Within r²SCAN, a (1 0 0) slab of PtPd₆Ag₂ (C2/m) (12.4 Å slab) is found to have a calculated band gap of 0.0 eV.
Within PBEsol, CsScHgF₆ (P312) is found to have a shear modulus (Hill average) of 8.08 GPa, a Young's modulus (Hill average) of 21.92 GPa, an elastic constant C11 of 51.45 GPa and an elastic constant C12 of 36.53 GPa.
A 2D sheet of ZrSn₄S₁₀ (C2/m) (2-layer stack) was studied in r2SCAN+D3(BJ)-ATM, where its calculated band gap equals 1.3 eV.
A neutral Ac monovacancy in Ac₂O₃ (P3̄m1) (30-atom host supercell) was studied in PBEsol, where its calculated widest gap near the Fermi level equals 3.656 eV and its calculated gap between filled and empty levels equals 0.000 eV.
Rb₂CaCl₂I₂ (I4/mmm) was studied in optB88-vdW, where its hole mass (harmonic mean over directions) equals 1.276 m_e.
Cs₂CoSeSF (P3m1) was studied in r²SCAN (remark: doubtful: a label or description may not fit the structure that was computed), where its mean electron mass equals 0.92 electron masses.
MgZnGeSiO6 (Cc) was studied in r²SCAN, where its mean distance from Mg to its 6 nearest neighbours equals 2.096 Å and its mean distance from Zn to its 6 nearest neighbours equals 2.232 Å.
The (100) surface of HfMo2Ga2 (P4/mbm) (10.3 Å film) was studied in r²SCAN, where its mean distance to the nearest neighbour equals 2.569 Å, its distance between the film's outermost nuclei equals 8.878 Å and its shortest distance between two atoms equals 2.481 Å.
Within r²SCAN, NbW3Se5Te3 (P3m1) is found to have a density of states within about 0.4 eV of the Fermi level of 0.252 states/eV per atom.
Within PET-OMat-S (machine-learned potential), HfZn₂Ga₂ (Cmcm) is found to have a shear modulus (Hill average) of 53.47 GPa, a Young's modulus (Hill average) of 134.1 GPa, a Poisson's ratio (Hill average) of 0.254, a longitudinal speed of sound in a polycrystal of 4.249 km/s, a transverse speed of sound in a polycrystal of 2.439 km/s and an elastic Debye temperature of 316.3 K.
Within r2SCAN+SOC, an Au dopant on a Mg site (site 3 of 3) in Mg₉In₄ (I4/m) (1 out of 27) (remark: doubtful: it includes the strain energy of another functional's geometry) is found to have a substitution energy of -0.7 eV.
Within LDA, a neutral In monovacancy (site 2 of 3) in In₅AlP₆ (C2) (36-atom host supercell) is found to have a calculated widest gap near the Fermi level of 0.707 eV and a calculated gap between filled and empty levels of 0.000 eV.